MgZn3O4 (Pm-3m); r2SCAN+rVV10; energy of formation: -1.96 eV/atom